First-principles data

DFT (PBEsol) gives the (100) surface of LaFeSi (P4/nmm) (thickness t = 8.1 Å) (remark: doubtful) a surface energy σ of 1.5 J/m².

PET-OMat-S+D3(BJ) (machine-learned potential) gives the (100) surface of MgCd₄S₄Te (I-4m2) (thickness t = 8.6 Å) a surface energy σ of 0.5 J/m².

CHGNet 0.3.0+D3(BJ) (machine-learned potential) gives the (0001) surface of ilmenite lithium niobate (thickness t = 4.7 Å) a surface energy σ of 0.5 J/m².

MACE-MPA-0 (machine-learned potential) gives the (11-20) surface of K4ZnP2 (R-3m) (8.5 Å film) a surface energy σ of 0.3 J/m².

DFT (PBEsol) gives the (100) surface of orthorhombic ZnGeN2 (Pna21) (5.4 Å film) a surface energy σ of 1.6 J/m².

DFT (PBE) gives the (110) surface of ordered Ta₀.₂₅Nb₀.₇₅ (Fm-3m) (thickness t = 7.0 Å) a surface energy σ of 2.2 J/m².

PW91 predicts that the (0001) surface of hexagonal close-packed lead (thickness t = 14.6 Å) (remark: doubtful: it includes the strain energy of another functional's geometry) has a surface energy σ of 0.3 J/m². In experiments on Pb (fcc, Fm-3m), the mean surface energy is 0.56 J/m².

DFT (PBE) gives the (11-20) surface of Ta₂BP (R-3m) (thickness t = 10.0 Å) (remark: doubtful: it includes the strain energy of another functional's geometry) a surface energy σ of 2.4 J/m².

DFT (PBEsol) gives the (010) surface of WSiGe (Pmmn) (8.1 Å film) (remark: doubtful: it includes the strain energy of another functional's geometry) a surface energy σ of 2.2 J/m².

DFT (PBE) gives the (11-20) surface of Cs2O (R-3m) (6.4 Å film) a surface energy σ of 0.2 J/m².

PET-OMAD-S+D3(BJ) (machine-learned potential) predicts that the (111) surface of cuprite (cuprous oxide) (thickness t = 7.4 Å) has a surface energy σ of 1.3 J/m².

r2SCAN meta-GGA gives the (100) surface of Ta2AsP (Imm2) (5.0 Å film) (remark: doubtful: it includes the strain energy of another functional's geometry) a surface energy σ of 2.6 J/m².

MACE-MPA-0 (machine-learned potential) gives the (100) surface of B31 nickel monosilicide (thickness t = 7.7 Å) a surface energy σ of 2.0 J/m².

DFT (PBEsol) predicts that the (11-20) surface of MgGeN₂ (magnesium germanium nitride) (P3m1) (thickness t = 6.4 Å) has a surface energy σ of 1.2 J/m².

r2SCAN meta-GGA predicts that the (001) surface of C49 titanium disilicide (thickness t = 5.3 Å) (remark: doubtful: it includes the strain energy of another functional's geometry) has a surface energy σ of 1.8 J/m².

DFT (PBEsol) gives the (010) surface of FeNiB2 (P21/m) (9.0 Å film) (remark: doubtful) a surface energy σ of 3.3 J/m².

DFT (PBEsol) gives the (11-20) surface of YGa₂ (P6/mmm) (thickness t = 10.6 Å) (remark: doubtful: it includes the strain energy of another functional's geometry) a surface energy σ of 1.5 J/m².

CHGNet 0.3.0 (machine-learned potential) predicts that the (10-10) surface of 4H-Ag (P63/mmc) (7.6 Å film) has a surface energy σ of 0.5 J/m². Experiment gives Ag (Fm-3m) a mean surface energy of 1.14 J/m² (crystal-vapor).

PET-OMat-S (machine-learned potential) gives the (110) surface of MoGeSi (I4mm) (thickness t = 4.6 Å) a surface energy σ of 1.7 J/m².

SevenNet-0 (machine-learned potential) gives the (11-20) surface of GeSi₃C₃Sn (R3m) (thickness t = 5.0 Å) a surface energy σ of 0.9 J/m².

PET-OMat-S (machine-learned potential) gives the (010) surface of NiCu₂ (Immm) (thickness t = 14.1 Å) a surface energy σ of 1.9 J/m².

revPBE gives the (0001) surface of Li₃Ga₂ (R-3m) (thickness t = 13.8 Å) a surface energy σ of 1.6 J/m².

DFT-LDA gives the (11-20) surface of CdHg2Te3 (P3m1) (4.6 Å film) (remark: doubtful: it includes the strain energy of another functional's geometry) a surface energy σ of 0.3 J/m².

DFT (PBEsol) predicts that the (0001) surface of hcp rhenium (P6₃/mmc) (thickness t = 11.1 Å) has a surface energy σ of 3.1 J/m².